Simulation summary

r²SCANh gives RbCd4P3 [R-3m] a calculated Eg (direct) of 0.74 eV, a mass density of 5.15 g/cm³ and a formation energy with respect to competing phases of -9 meV/atom.

DFT-HSE06 gives K₂Mg₃S₄ [P2/c, No. 13] a calculated Eg (direct) of 4.28 eV.